Calculated properties

At the transition-state theory on PBEsol with r2SCAN+rVV10's prefactor level, a single Bi adatom on monolayer MoSe₂ (remark: the same calculation in r2SCAN+rVV10 missed its lab check on barriers; a closer site of lower spin may have been missed; only a scale, as the barrier is under 3 kT) shows a hopping rate per path in the easiest direction at 25 °C of 4.3e+10 s⁻¹, a hopping rate per path in the easiest direction at 100 °C of 6.9e+10 s⁻¹, a hopping rate per path in the easiest direction at 250 °C of 1.2e+11 s⁻¹ and a hopping rate per path in the easiest direction at 400 °C of 1.6e+11 s⁻¹.
According to transition-state theory on r2SCAN+rVV10 with PBEsol's prefactor, an isolated Mo adatom on the single-layer Cu0.75Mo0.25/Cu(111) surface alloy (remark: not checked against measurements; functionals disagree on its spin; the added element's arrangement is assumed) has a hopping rate per path in the easiest direction at 25 °C of 35000 s⁻¹, a hopping rate per path in the easiest direction at 100 °C of 1.5e+06 s⁻¹, a hopping rate per path in the easiest direction at 250 °C of 1.1e+08 s⁻¹ and a hopping rate per path in the easiest direction at 400 °C of 1.2e+09 s⁻¹.
According to transition-state theory on r2SCAN+rVV10, a single cobalt adatom on Ta(110) whose surface layer is a quarter Ga (remark: not checked against measurements; the added element's arrangement is assumed) has a hopping rate per path in the easiest direction at 25 °C of 0.00011 s⁻¹, a hopping rate per path in the easiest direction at 100 °C of 0.25 s⁻¹, a hopping rate per path in the easiest direction at 250 °C of 1800 s⁻¹ and a hopping rate per path in the easiest direction at 400 °C of 250000 s⁻¹.
According to transition-state theory on PBEsol with r2SCAN+rVV10's prefactor, one adsorbed Si atom on an Ag(100) substrate (remark: the same calculation in r2SCAN+rVV10 missed its lab check on barriers) has a hopping rate per path in the easiest direction at 25 °C of 0.00026 s⁻¹, a hopping rate per path in the easiest direction at 100 °C of 0.49 s⁻¹, a hopping rate per path in the easiest direction at 250 °C of 2700 s⁻¹ and a hopping rate per path in the easiest direction at 400 °C of 320000 s⁻¹.
According to transition-state theory on rev-vdW-DF2 with r2SCAN+rVV10's prefactor, Hf_1 on clean ZrN(100) (remark: the same calculation in r2SCAN+rVV10 missed its lab check on barriers; the program warned about an electronic state) has a hopping rate per path in the easiest direction at 25 °C of 0.052 s⁻¹, a hopping rate per path in the easiest direction at 100 °C of 26 s⁻¹, a hopping rate per path in the easiest direction at 250 °C of 32000 s⁻¹ and a hopping rate per path in the easiest direction at 400 °C of 1.6e+06 s⁻¹.
According to transition-state theory on HSE06//r2SCAN+rVV10 with r2SCAN+rVV10's prefactor, a single Ga adatom on bare InP(110) (remark: the same calculation in r2SCAN+rVV10 missed its lab check on barriers) has a hopping rate per path in the easiest direction at 25 °C of 1.7e+10 s⁻¹ and a hopping rate per path in the easiest direction at 100 °C of 4.3e+10 s⁻¹.
According to transition-state theory on r2SCAN+rVV10, one adsorbed S atom on an Ti(0001) substrate (remark: this method missed its lab check on barriers; the prefactor is assumed, and may be tenfold off) has a hopping rate per path in the easiest direction at 25 °C of 5.9e+09 s⁻¹, a hopping rate per path in the easiest direction at 100 °C of 3e+10 s⁻¹, a hopping rate per path in the easiest direction at 250 °C of 2.1e+11 s⁻¹ and a hopping rate per path in the easiest direction at 400 °C of 6.4e+11 s⁻¹.
According to transition-state theory on PBEsol, one adsorbed Bi atom on an Ru(101̄0) substrate (remark: the same calculation in r2SCAN+rVV10 missed its lab check on barriers) has a hopping rate per path in the easiest direction at 25 °C of 7.4e+07 s⁻¹, a hopping rate per path in the easiest direction at 100 °C of 6.4e+08 s⁻¹, a hopping rate per path in the easiest direction at 250 °C of 7.5e+09 s⁻¹ and a hopping rate per path in the easiest direction at 400 °C of 2.9e+10 s⁻¹.
At the transition-state theory on PBEsol with r2SCAN+rVV10's prefactor level, one adsorbed Ta atom on an Pt(100) substrate (remark: the same calculation in r2SCAN+rVV10 missed its lab check on barriers; the adatom is metastable, as it's lower once it enters or rearranges the surface) shows a hopping rate per path in the easiest direction at 25 °C of 1.4e-23 s⁻¹, a hopping rate per path in the easiest direction at 100 °C of 1.7e-16 s⁻¹, a hopping rate per path in the easiest direction at 250 °C of 2.1e-08 s⁻¹ and a hopping rate per path in the easiest direction at 400 °C of 0.00064 s⁻¹.
At the transition-state theory on rev-vdW-DF2 with r2SCAN+rVV10's prefactor level, a single Zn adatom on Ge(100)-(2×1), with one H on each dimer atom (remark: the same calculation in r2SCAN+rVV10 missed its lab check on barriers; only a scale, as the barrier is under 3 kT) shows a hopping rate per path in the easiest direction at 100 °C of 2.2e+11 s⁻¹, a hopping rate per path in the easiest direction at 250 °C of 4.4e+11 s⁻¹ and a hopping rate per path in the easiest direction at 400 °C of 6.5e+11 s⁻¹.
At the transition-state theory on RPBE with r2SCAN+rVV10's prefactor level, a single Mn adatom on Mo(110) under 1.5% of biaxial tension (remark: not checked against measurements) shows a hopping rate per path in the easiest direction at 25 °C of 1.1e+08 s⁻¹, a hopping rate per path in the easiest direction at 100 °C of 7.8e+08 s⁻¹, a hopping rate per path in the easiest direction at 250 °C of 7.6e+09 s⁻¹ and a hopping rate per path in the easiest direction at 400 °C of 2.7e+10 s⁻¹.
According to transition-state theory on RPBE with PBEsol's prefactor, a lone Co adatom on a coherently strained 2 ML Co overlayer on Rh(111) (remark: not checked against measurements; it's partly embedded in the top layer; the added element's arrangement is assumed) has a hopping rate per path in the easiest direction at 25 °C of 4.9e+10 s⁻¹ and a hopping rate per path in the easiest direction at 100 °C of 1.3e+11 s⁻¹.
At the transition-state theory on r2SCAN+rVV10 level, a single Na adatom on monolayer WS₂ (remark: this method missed its lab check on barriers) shows a hopping rate per path in the easiest direction at 25 °C of 1.2e+11 s⁻¹.
According to transition-state theory on PBEsol, a single S adatom on W(211) (remark: the same calculation in r2SCAN+rVV10 missed its lab check on barriers) has a hopping rate per path in the easiest direction at 25 °C of 2.5e+08 s⁻¹, a hopping rate per path in the easiest direction at 100 °C of 1.9e+09 s⁻¹, a hopping rate per path in the easiest direction at 250 °C of 2e+10 s⁻¹ and a hopping rate per path in the easiest direction at 400 °C of 7.2e+10 s⁻¹.
According to transition-state theory on r2SCAN+rVV10, a single S adatom on monolayer WSe₂ (remark: this method missed its lab check on barriers; the search for paths was incomplete; a saddle lies slightly off the traced path; assumes that the spin changes freely along the path) has a hopping rate per path in the easiest direction at 25 °C of 1e-07 s⁻¹, a hopping rate per path in the easiest direction at 100 °C of 0.0012 s⁻¹, a hopping rate per path in the easiest direction at 250 °C of 48 s⁻¹ and a hopping rate per path in the easiest direction at 400 °C of 18000 s⁻¹.
At the transition-state theory on rev-vdW-DF2 with r2SCAN+rVV10's prefactor level, Ga_1 on clean AlN(101̄0) (remark: the same calculation in r2SCAN+rVV10 missed its lab check on barriers) shows a hopping rate per path in the easiest direction at 25 °C of 5.5e+09 s⁻¹, a hopping rate per path in the easiest direction at 100 °C of 1.8e+10 s⁻¹ and a hopping rate per path in the easiest direction at 250 °C of 7.1e+10 s⁻¹.
According to transition-state theory on RPBE with PBEsol's prefactor, a single In adatom on Zr(0001) (remark: the same calculation in r2SCAN+rVV10 missed its lab check on barriers; the program warned about an electronic state; the slab's magnetism may be an artefact; only a scale, as the barrier is under 3 kT) has a hopping rate per path in the easiest direction at 100 °C of 1.1e+11 s⁻¹, a hopping rate per path in the easiest direction at 250 °C of 2.5e+11 s⁻¹ and a hopping rate per path in the easiest direction at 400 °C of 3.8e+11 s⁻¹.
According to transition-state theory on rev-vdW-DF2 with r2SCAN+rVV10's prefactor, a single Re_ad on clean Al₂O₃(0001) (α phase) (remark: the same calculation in r2SCAN+rVV10 missed its lab check on barriers) has a hopping rate per path in the easiest direction at 25 °C of 3.6e+08 s⁻¹, a hopping rate per path in the easiest direction at 100 °C of 1.9e+09 s⁻¹, a hopping rate per path in the easiest direction at 250 °C of 1.3e+10 s⁻¹ and a hopping rate per path in the easiest direction at 400 °C of 3.8e+10 s⁻¹.
According to transition-state theory on PBEsol, a single W adatom on Al(111) with both in-plane lattice constants reduced by 3% (remark: not checked against measurements; the adatom is metastable, as it's lower once it enters or rearranges the surface; the prefactor is assumed, and may be tenfold off) has a hopping rate per path in the easiest direction at 25 °C of 250 s⁻¹, a hopping rate per path in the easiest direction at 100 °C of 38000 s⁻¹, a hopping rate per path in the easiest direction at 250 °C of 1.3e+07 s⁻¹ and a hopping rate per path in the easiest direction at 400 °C of 3.5e+08 s⁻¹.
According to transition-state theory on rev-vdW-DF2, a lone Sb adatom on H/Si(111) with every first-layer Si atom bearing one H (remark: the same calculation in r2SCAN+rVV10 missed its lab check on barriers; the search for paths was incomplete; it has partly or wholly broken a bond of the surface; the prefactor is assumed, and may be tenfold off) has a hopping rate per path in the easiest direction at 25 °C of 2.1e-13 s⁻¹, a hopping rate per path in the easiest direction at 100 °C of 3.4e-08 s⁻¹, a hopping rate per path in the easiest direction at 250 °C of 0.033 s⁻¹ and a hopping rate per path in the easiest direction at 400 °C of 73 s⁻¹.
At the transition-state theory on PBEsol with r2SCAN+rVV10's prefactor level, As_1 on clean GaAs(110) (remark: the same calculation in r2SCAN+rVV10 missed its lab check on barriers; a lower route may have been missed) shows a hopping rate per path in the easiest direction at 25 °C of 0.18 s⁻¹, a hopping rate per path in the easiest direction at 100 °C of 91 s⁻¹, a hopping rate per path in the easiest direction at 250 °C of 110000 s⁻¹ and a hopping rate per path in the easiest direction at 400 °C of 5.7e+06 s⁻¹.
At the transition-state theory on RPBE with PBEsol's prefactor level, one adsorbed Ti atom on an Pd(111) substrate (remark: the same calculation in r2SCAN+rVV10 missed its lab check on barriers; the program warned about an electronic state; the slab's magnetism may be an artefact; only a scale, as the barrier is under 3 kT) shows a hopping rate per path in the easiest direction at 250 °C of 2.4e+11 s⁻¹ and a hopping rate per path in the easiest direction at 400 °C of 4.4e+11 s⁻¹.
According to transition-state theory on PBEsol with r2SCAN+rVV10's prefactor, an isolated cobalt adatom on the (111) surface of gold subjected to 3% tensile biaxial strain (remark: not checked against measurements; only a scale, as the barrier is under 3 kT) has a hopping rate per path in the easiest direction at 250 °C of 2.9e+11 s⁻¹ and a hopping rate per path in the easiest direction at 400 °C of 5.1e+11 s⁻¹.
According to transition-state theory on r2SCAN+rVV10 with RPBE's prefactor, one adsorbed Ti atom on an Fe(100) substrate (remark: this method missed its lab check on barriers; functionals disagree on its spin) has a hopping rate per path in the easiest direction at 25 °C of 28000 s⁻¹, a hopping rate per path in the easiest direction at 100 °C of 1.3e+06 s⁻¹, a hopping rate per path in the easiest direction at 250 °C of 1e+08 s⁻¹ and a hopping rate per path in the easiest direction at 400 °C of 1.1e+09 s⁻¹.